Computed values

compound & space group & case & method & remark & result \\
\hline
PSi & - & sheet, +1% biaxial strain in its plane & r²SCAN & - & avg. NN distance rNN 2.269 Å; vertical height h between the lowest and highest atoms 4.625 Å; minimum first-shell distance around Si 2.264 Å; maximum distance from Si to its first-shell neighbors 2.364 Å \\
Mn2FePtZn4 & Pmmm & +2% uniaxial strain along [100], other dimensions held & PBEsol & - & avg. NN distance rNN 2.617 Å; minimum first-shell distance around Pt 2.654 Å; maximum distance from Pt to its first-shell neighbors 2.758 Å \\
hexagonal N3Ta2Ti & P-6 & on the lattice of Ta2VN3 & PBEsol & - & avg. NN distance rNN 2.042 Å; mean Ti-site bond distance (CN = 6) 2.096 Å \\
monoclinic Cr2CuS2Te2 & Cm & -2.25% biaxial strain in the (100) plane, other dimensions held & PBEsol & doubtful & avg. NN distance rNN 2.307 Å; minimum first-shell distance around Cu 2.167 Å; maximum distance from Cu to its first-shell neighbors 2.503 Å \\
orthorhombic PtSi & - & -3.6% biaxial strain in the (001) plane, other dimensions held & r²SCAN & - & avg. NN distance rNN 2.393 Å; minimum first-shell distance around Pt 2.393 Å; maximum distance from Pt to its first-shell neighbors 2.858 Å \\
monoclinic AsClFeZn & Cm & on the lattice of MnZnAsCl & PBE+D3(BJ) & - & avg. NN distance rNN 2.409 Å; mean Fe-site bond distance (CN = 4) 2.468 Å \\
rhombohedral AlAsInSb & R3m & -3.6% biaxial strain in the (0001) plane, other dimensions held & PBE & - & avg. NN distance rNN 2.533 Å; minimum first-shell distance around Al 2.444 Å; maximum distance from Al to its first-shell neighbors 2.622 Å \\
monoclinic FeGePdSi & P21 & on the lattice of FeNiGeSi & PBE & - & avg. NN distance rNN 2.337 Å; mean Pd-site bond distance (CN = 13) 2.625 Å \\
monoclinic CoMn2NiP2 & P21/m & +1.5% shear strain between [001] and [010] & PBEsol & - & avg. NN distance rNN 2.219 Å; minimum first-shell distance around Ni 2.171 Å; maximum distance from Ni to its first-shell neighbors 2.734 Å \\
Cl2Zn & - & sheet, +2% biaxial strain in its plane & PBE & - & avg. NN distance rNN 2.508 Å; vertical height h between the lowest and highest atoms 2.687 Å; minimum first-shell distance around Zn 2.508 Å; maximum distance from Zn to its first-shell neighbors 2.508 Å \\
rhombohedral NaS2Yb & R-3m & on the lattice of NaYbSe2 & PBEsol & - & avg. NN distance rNN 2.818 Å; mean S-site bond distance (CN = 6) 2.899 Å \\
VNbO4 & Cmmm & +1.5% biaxial strain in the (001) plane, other dimensions held & PBEsol & - & avg. NN distance rNN 1.994 Å; minimum first-shell distance around V 1.976 Å; maximum distance from V to its first-shell neighbors 2.015 Å \\
tetragonal BaMn2O6Sr & P4/mmm & on the lattice of BaSrTa2O6 & PBEsol & - & avg. NN distance rNN 2.177 Å; mean Mn-site bond distance (CN = 6) 2.026 Å \\
cubic AuMn & Pm-3m & on the lattice of AuZn & PBEsol & - & avg. NN distance rNN 2.705 Å; mean Mn-site bond distance (CN = 8) 2.705 Å \\
rhombohedral CdO6Sn2Zn & R3 & +1% biaxial strain in the (0001) plane, other dimensions held & PBE & - & avg. NN distance rNN 2.098 Å; minimum first-shell distance around Cd 2.247 Å; maximum distance from Cd to its first-shell neighbors 2.524 Å \\
layered perovskite O4RuSr2 & - & -2.25% biaxial strain in the (001) plane, other dimensions held & PBEsol & - & avg. NN distance rNN 2.081 Å; minimum first-shell distance around Ru 1.873 Å; maximum distance from Ru to its first-shell neighbors 2.069 Å \\
cubic Fe7W & Im-3m & +0.75% shear strain between [110] and [001] & PBEsol & - & avg. NN distance rNN 2.461 Å; minimum first-shell distance around W 2.461 Å; maximum distance from W to its first-shell neighbors 2.479 Å \\
B2 AgMg & - & on the lattice of MgMn & r²SCAN & - & avg. NN distance rNN 2.843 Å; mean Ag-site bond distance (CN = 8) 2.843 Å \\
tetragonal Ba2NbO6Ti & P4/mmm & +5.4% shear strain between [100] and [001] & PBEsol & - & avg. NN distance rNN 2.160 Å; minimum first-shell distance around Ti 2.017 Å; maximum distance from Ti to its first-shell neighbors 2.020 Å \\
rhombohedral AlGaIn2P4 & R3m & +2.4% uniaxial strain along [11-20], other dimensions held & PBE & - & avg. NN distance rNN 2.440 Å; minimum first-shell distance around In 2.537 Å; maximum distance from In to its first-shell neighbors 2.594 Å \\
orthorhombic CuGaSSe & Pmm2 & +2% biaxial strain in the (001) plane, other dimensions held & PBE & - & avg. NN distance rNN 2.385 Å; minimum first-shell distance around S 2.330 Å; maximum distance from S to its first-shell neighbors 2.408 Å \\
cubic I3KSn & - & on the lattice of RbSnI3 & r²SCAN & - & avg. NN distance rNN 3.370 Å; mean K-site bond distance (CN = 12) 4.402 Å \\
Pb3SnRu2O9 & P4/mmm & +4.5% biaxial strain in the (001) plane, other dimensions held & PBEsol & - & avg. NN distance rNN 2.188 Å; minimum first-shell distance around O 1.928 Å; maximum distance from O to its first-shell neighbors 2.081 Å \\
monoclinic Pb8Se7Te & C2/m & +2% biaxial strain in the (100) plane, other dimensions held & r²SCAN & - & avg. NN distance rNN 3.132 Å; minimum first-shell distance around Te 3.235 Å; maximum distance from Te to its first-shell neighbors 3.240 Å \\
monoclinic O4TiV & P21/m & -3% uniaxial strain along [010], other dimensions held & PBEsol & - & avg. NN distance rNN 1.777 Å; minimum first-shell distance around O 1.694 Å; maximum distance from O to its first-shell neighbors 1.988 Å \\
AlGaP2S6 & - & sheet & PBEsol & - & avg. NN distance rNN 2.175 Å; vertical height h between the lowest and highest atoms 3.292 Å; length of lattice vector a 6.140 Å; mean Ga-site bond distance (CN = 6) 2.907 Å \\
hexagonal AlBN2 & P-6m2 & on the lattice of GaBN2 & r2SCAN+rVV10 & - & avg. NN distance rNN 1.655 Å; mean Al-site bond distance (CN = 3) 1.655 Å \\
cubic LuMg & Pm-3m & on the lattice of MgDy & PBEsol & - & avg. NN distance rNN 3.266 Å; mean Lu-site bond distance (CN = 8) 3.266 Å \\
Cu2TaNbS6 & Pmc21 & +1.6% uniaxial strain along [010], other dimensions held & PBE & - & avg. NN distance rNN 2.295 Å; minimum first-shell distance around Ta 2.293 Å; maximum distance from Ta to its first-shell neighbors 2.823 Å \\
SrSnO2 & P21/m & +0.75% shear strain between [001] and [010] & PBEsol & - & avg. NN distance rNN 2.148 Å; minimum first-shell distance around Sn 2.039 Å; maximum distance from Sn to its first-shell neighbors 2.263 Å \\
Cu6InSn & P4/mmm & on the lattice of Ag6InSn & PBE & - & avg. NN distance rNN 2.984 Å; mean Cu-site bond distance (CN = 12) 3.007 Å \\
WMoAgAl5 & P4/mmm & +3.6% biaxial strain in the (100) plane, other dimensions held & r²SCAN & - & avg. NN distance rNN 2.772 Å; minimum first-shell distance around Mo 2.772 Å; maximum distance from Mo to its first-shell neighbors 2.987 Å \\